- (0001) LaF3, ligand transfer F* + SiBr(CH3)3 → Br* + SiF(CH3)3, which hands Br to a top La atom (originally bonded to 9 F), A = 1.33 nm² per surface cell: r2SCAN+rVV10 (remark: not checked against measurements) ΔE_min of the bound states found relative to the separated reactants -1.46 eV, ΔE (most strongly bound state found → separated products) 0.80 eV
- α-quartz GeO2 (space group P3121), vacancy of O next to interstitial H, charge -1, C2 symmetry, local vibrational mode: the 2nd highest of 4, a bend or wag of H across its bond to O: DFT-r2SCAN (remark: the structure may be metastable in r2SCAN) Δω_harm (H→D at the defect) -310.4 cm⁻¹, harmonic isotopic frequency ratio ω_H/ω_D (D substituted for the H atom of the defect) 1.398, harmonic wavenumber shift Δν for ¹⁸O-for-¹⁶O substitution at one oxygen atom 0.97 Å from the defect's hydrogen -1.8 cm⁻¹
- amorphous indium gallium oxide with an atomic In:Ga ratio of 1:5, O atom (bonded to 1 In and 2 Ga; 2.69 Å from the defect) at an O vacancy holding one H (charge -1; as H on metal; the missing O was bonded to 1 In and 2 Ga; nearest metals Ga at 1.6 Å, Ga at 2.0 Å, In at 2.2 Å, Ga at 3.3 Å and Ga at 3.3 Å): DFT-r2SCAN (remark: such values missed their lab check; a learned potential made the glass; metals trap two of the electrons, and in HSE06 such forms are almost never as stable as charge +1) oxygen-17 quadrupolar coupling C_Q 3.95 MHz, electric-field-gradient (EFG) asymmetry η 0.15
- hydroxylated m-ZrO2(-111) slab with 4.5 bridge-bonded OH per nm² of surface, Si atom (bonded to 3 O and C, and to O of the surface) of intact adsorbed Si(nPr)(OMe)3, adsorbed at an areal density of 0.75/nm²: r2SCAN ΔSCF on r2SCAN+rVV10 geometries (remark: not checked against measurements; a bond of the surface opens) core-level Si 2p3/2 binding-energy shift (relative to Si bonded to 3 O and C in gaseous Si(nPr)(OMe)3) 0.13 eV, initial-state part of the Si 2p3/2 shift (relative to Si bonded to 3 O and C in gaseous Si(nPr)(OMe)3) 1.59 eV, final-state (screening) part of the Si 2p3/2 shift (relative to Si bonded to 3 O and C in gaseous Si(nPr)(OMe)3) -1.46 eV
- NO surface species on a Ni2Al3(10-11) slab with aluminum termination: rev-vdW-DF2 shortest N-Al distance (adsorbate N, surface Al) 1.85 angstrom, shortest O-Al distance (adsorbate O, surface Al) 1.86 angstrom, d_N–O of the adsorbed species 1.54 angstrom
- Ir(111), with a quarter layer of O in fcc hollows (2×2), gain peak (mostly the antisymmetric C-H stretch of CH3 bonded to C) in the infrared difference spectrum (after less before, reacting groups only, field normal to the surface, 20 cm-1 line width) of the step Ru(EtCp)2 → C14H17Ru* + H* (Ru(EtCp)2 dissociates at a C-H bond of an ethyl's CH3), 1.0 nm² cell: r2SCAN+rVV10 (remark: such values missed their lab check in r2SCAN+rVV10; the product may have lower forms) vibrational frequency in the harmonic approximation 3077 cm⁻¹
- a-In–Ga–Zn–O with cation ratio In:Ga:Zn = 1:3:2, O atom (bonded to 2 Ga and 1 Zn; 2.44 Å from the defect) at an O vacancy (charge 0; the missing O was bonded to 3 Ga; nearest metals Ga at 1.6 Å, Ga at 2.5 Å, Zn at 2.6 Å, Ga at 2.6 Å and Ga at 3.3 Å): HSE06 on r2SCAN geometries (remark: such values missed their lab check; a learned potential made the glass) oxygen-17 quadrupolar coupling C_Q 5.10 MHz
- diamond-cubic germanium, substitutional platinum dopant, at the measured lattice, charge -1, spin 1/2, about Cs symmetry, nucleus: Ge with 1 Pt at 2.39 Å and 3 Ge at 2.44 to 2.49 Å, 2.39 Å from the atom with the most spin, mean of 2 alike: DFT-HSE06 (remark: sensitive to the k-mesh; rough, as it's sensitive to the k-mesh; the isotropic part lacks core polarization) principal HFCC A(⁷³Ge), smallest in magnitude -53.0 MHz, intermediate-magnitude principal value of the ⁷³Ge hyperfine tensor -53.8 MHz, principal component of A(⁷³Ge) with the largest absolute value -69.5 MHz
- the reaction Si2H6* → 2 SiH3* on Ni/Si-terminated NiSi(111) precovered with 0.6 iPr-dad per nm², 1.54 nm² cell, iPr-dad: 1,4-diisopropyl-1,4-diazabutadiene: harmonic transition-state theory on rev-vdW-DF2 (remark: this method missed its lab check on clean surfaces' barriers) log10 of the reverse rate coefficient in s⁻¹ per surface site at 300 °C, for unit coverages of the reacting species -5.0, log10 of the reactive sticking coefficient at 300 °C, neglecting site blocking by the layer -3.8
- H12Si108 model of a-Si:H with 10% H, reaction Si-H + NH3 → Si-NH2 + H2 of one molecule with one Si-H bond, at one representative 1.5 Å bond, attacked Si with bond lengths Si–H 1.50 Å and Si–Si 2.33, 2.35 and 2.48 Å, leaving H bonded to 1 Si: transition-state theory on r2SCAN+rVV10 (remark: not checked against measurements; a learned potential made the glass; other bonds change too; some cells of the glass have a lower form; the highest of 2 saddles; no tunnelling or back reaction) common logarithm of the rate per bond in s⁻¹ at sorption equilibrium with 1 bar of gas at 400 °C -3.3, common logarithm of the rate per bond in s⁻¹ at sorption equilibrium with 1 bar of gas at 900 °C 0.3
- single Mn atom on freestanding 1H-phase MoSe2 monolayer with both Se atoms removed from each of two neighbouring columns: HSE06+rVV10 on r2SCAN+rVV10 geometries (remark: the same calculation in r2SCAN+rVV10 missed its lab check) E_bind at the most favourable binding site, free-atom reference, positive when bound 3.40 eV, energy of the most strongly bound site measured from the adatom state on the pristine sheet -2.72 eV
- hydroxyl-terminated MgO(111) with 13.1 bridging OH groups per square nanometer, Cl atom (bonded to Si; accepting 2 H bonds from O; Cl-Si 2.25 Å) of intact adsorbed SiH2Cl2, adsorbed at an areal density of 1.09/nm²: PBEsol ΔSCF on r2SCAN+rVV10 geometries (remark: not checked against measurements; at best metastable, as a reacted form is lower; a bond of the surface opens) Cl 2p3/2 binding energy shift relative to Cl bonded to Si in gas-phase SiH2Cl2 -4.81 eV